Computed values

ωB97X-D3(BJ) run on gaseous HI finished: permanent electric dipole moment (μ) = 0.51 D
PBE0-D3(BJ) run on gaseous WCl5(NH2Me) finished: molecular dipole = 5.36 D, energy of the highest occupied molecular orbital = -6.56 eV, computed E_LUMO − E_HOMO = 2.35 eV, ZPE correction to the electronic energy = 197.5 kJ/mol, S°(298 K) = 486 J/(mol K), harmonic wavenumber of the strongest infrared band = 368 cm^-1
ωB97X-D3(BJ) run on gaseous H2 finished: permanent electric dipole moment (μ) = 0.00 D
rev-vdW-DF2 run on gaseous Ir2(C3H3N2)2(CO)4 (C3H3N2 has SMILES c1cn[n-]c1), from the crystal with space group Pnma, 4 formula units per primitive cell, hypothetical packing copied from the Rh analogue finished: net dipole moment = 3.87 D, average length of the Ir–C bonds = 1.863 Å, average length of the Ir–N bonds = 2.077 Å
scalar-relativistic r2SCAN run on free pair of neutral tantalum and osmium atoms, lowest electronic state found, positive when Os carries the partial positive charge finished: electric dipole moment μ(r = 1.6 Å) = -0.99 D, electric dipole moment μ(r = 1.8 Å) = -1.34 D, electric dipole moment μ(r = 2 Å) = -1.68 D
scalar-relativistic r2SCAN run on an isolated pair of neutral Ti and Y atoms, lowest electronic state found, positive if the Y end is positive finished: electric dipole moment μ(r = 0.6 Å) = 2.42 D, electric dipole moment μ(r = 0.7 Å) = 2.50 D, electric dipole moment μ(r = 0.8 Å) = 1.77 D, electric dipole moment μ(r = 0.9 Å) = 0.87 D, electric dipole moment μ(r = 1 Å) = 0.15 D, electric dipole moment μ(r = 1.1 Å) = 0.22 D
PBE0-D3(BJ) run on gaseous MoCl5(NHMe) finished: molecular dipole = 4.53 D, energy of the highest occupied molecular orbital = -8.25 eV, computed E_LUMO − E_HOMO = 3.06 eV, ZPE correction to the electronic energy = 160.2 kJ/mol, S°(298 K) = 473 J/(mol K), harmonic wavenumber of the strongest infrared band = 386 cm^-1
PBE0-D3(BJ) run on gaseous [AlCl2(OEt)]2 finished: molecular dipole = 0.02 D, energy of the highest occupied molecular orbital = -8.90 eV, computed E_LUMO − E_HOMO = 8.34 eV, ZPE correction to the electronic energy = 397.5 kJ/mol, S°(298 K) = 561 J/(mol K), harmonic wavenumber of the strongest infrared band = 1087 cm^-1